Simulation summary

MnIr4Ga [P-6m2, hexagonal] / r2SCAN / magnetisation with non-collinear order allowed 0.00 T / EFM − E_min (minimum over collinear and non-collinear orders) 206 meV per magnetic atom
Cu3Ni2Re2O12 [Pn-3, cubic] / r2SCAN+U / magnetisation with non-collinear order allowed 0.00 T / EFM − E_min (minimum over collinear and non-collinear orders) 1 meV per magnetic atom
Mn3Ni [P63/mmc] / r2SCAN / magnetisation with non-collinear order allowed 0.00 T / EFM − E_min (minimum over collinear and non-collinear orders) 219 meV per magnetic atom
Fe3In2GaO9 [P6_3/mcm, hexagonal] / r2SCAN+U / magnetisation with non-collinear order allowed 0.00 T / net moment per magnetic atom from an unconstrained noncollinear calculation 0.00 μB
MnFe6In3GaTiO18 [Pc, monoclinic] / r2SCAN+U / magnetisation with non-collinear order allowed 0.02 T / net moment per magnetic atom from an unconstrained noncollinear calculation 0.07 μB
MnFeIn2O6 [P31m, trigonal] / r2SCAN+U / magnetisation with non-collinear order allowed 0.00 T / net moment per magnetic atom from an unconstrained noncollinear calculation 0.00 μB
CaCuO2 [P6122] / r2SCAN+U / magnetisation with non-collinear order allowed 0.00 T / net moment per magnetic atom from an unconstrained noncollinear calculation 0.00 μB
FeIrO3 [P63/mmc] / r2SCAN / magnetisation with non-collinear order allowed 0.00 T / net moment per magnetic atom from an unconstrained noncollinear calculation 0.00 μB
Sr8ScAl3Ru4O24 [Pm-3m] / r2SCAN / magnetisation with non-collinear order allowed 0.01 T / net moment per magnetic atom from an unconstrained noncollinear calculation 0.07 μB
Mn3CdN [Pm-3m, cubic] / LDA / magnetisation with non-collinear order allowed 0.00 T / EFM − E_min (minimum over collinear and non-collinear orders) 82 meV per magnetic atom
Mn2GaGe [I4mm, tetragonal] / r2SCAN / magnetisation with non-collinear order allowed 0.00 T / EFM − E_min (minimum over collinear and non-collinear orders) 214 meV per magnetic atom
Ca2Cu3Mn3Tc8O24 [Pmmm, orthorhombic] / r2SCAN+U / magnetisation with non-collinear order allowed 0.03 T / net moment per magnetic atom from an unconstrained noncollinear calculation 0.08 μB
ScMo3O6 [Ia-3, cubic] / r2SCAN+U / magnetisation with non-collinear order allowed 0.00 T / EFM − E_min (minimum over collinear and non-collinear orders) 48 meV per magnetic atom
Li8Mn3Ge4O15 [Cm, monoclinic] / r2SCAN+U / magnetisation with non-collinear order allowed 0.00 T / net moment per magnetic atom from an unconstrained noncollinear calculation 0.00 μB
FeO(OH) [R3m] / r2SCAN+U+rVV10 / magnetisation with non-collinear order allowed 0.00 T / net moment per magnetic atom from an unconstrained noncollinear calculation 0.00 μB